Simulation summary

| compound | symmetry | system | theory | remark | result | experiment |
|---|---|---|---|---|---|---|
| NiBa<sub>3</sub>O<sub>4</sub> | I4/mmm | lattice parameters set to Ba<sub>3</sub>PtO<sub>4</sub> values | r²SCAN | - | softest optical mode frequency at q = 0 (negative if unstable) 34.04 cm⁻¹ | - |
| 15R-zinc(II) sulfide | R3m | uniaxially strained by +3.6% along [11-20] | HSE12s | - | calculated minimum direct band gap 3.457 eV | unstrained ZnS (sphalerite, F-43m): band gap = 3.6 eV (at Γ) |
| Au<sub>3</sub>Ta | P-6m2 | - | MS2 | - | formation energy from the elements -0.03 eV/atom | - |
| Zn<sub>3</sub>Mg<sub>3</sub>S<sub>2</sub>Te<sub>3</sub>Se | Cm | - | PBEsol | - | calculated bandgap 1.42 eV | - |
| AlNiSc<sub>2</sub> | P4/mmm | - | PBEsol | without LO-TO splitting | ω<sub>max</sub>(Γ) 284 cm⁻¹ | - |
| Al<sub>5</sub>N<sub>2</sub>As<sub>2</sub>Sb | R3m | lattice parameters set to Ga<sub>5</sub>N<sub>2</sub>As<sub>2</sub>Sb values | HSE06 | - | calculated bandgap 0.00 eV | - |
| PbBrI | P2<sub>1</sub>/m | - | r2SCAN+rVV10 | - | softest optical mode frequency at q = 0 (negative if unstable) 17.50 cm⁻¹ | - |
| BeZn3S4 | R3m | +0.8% uniaxial strain along [1-100] | PBEsol | - | calculated bandgap 2.51 eV | - |
| NbTaAsP | Pmm2 | -1% biaxial strain parallel to (001) | SCAN | - | calculated bandgap 0.00 eV | - |
| Cs$_{2}$TaOF$_{5}$ | I4mm, no. 107 | - | HLE17 | doubtful | orientationally averaged effective hole mass (harmonic average) 5.471 mₑ | - |
| KCsH<sub>2</sub>I<sub>4</sub> | I422 | - | vdW-DF-cx | - | orientationally averaged effective hole mass (harmonic average) 0.853 mₑ; G<sub>VRH</sub> 3.15 GPa; Young's modulus (Voigt–Reuss–Hill average) 8.66 GPa; second-order elastic constant C<sub>11</sub> 20.13 GPa; second-order elastic constant C<sub>12</sub> 12.12 GPa | - |
| Ga<sub>2</sub>CuLiSe<sub>2</sub>S<sub>2</sub> | C2 | +1.2% biaxial strain parallel to (010) | r²SCAN | - | E<sub>strain</sub> 1.308 meV/atom; mean biaxial stress (tension positive) 0.826 GPa | - |
| RuRhTa | P6<sub>3</sub>/mmc | - | PET-OMat-S (machine-learned potential) | - | formation energy from the elements -0.32 eV/atom | - |
| TaLiNaCsS<sub>4</sub> | I-4 | at p = 4 GPa | PBEsol | without LO-TO splitting | ω<sub>max</sub>(Γ) 443 cm⁻¹ | - |
| BaSrNiGa | R3m | at 2 GPa | r²SCAN | - | N(E) within ~0.2 eV of E<sub>F</sub> 1.087 states/eV per atom; average band velocity magnitude at E<sub>F</sub> 2.661 10⁵ m/s | - |
| RbTlSe | F-43m | - | LDA | - | volume 35.8 A^3/atom | - |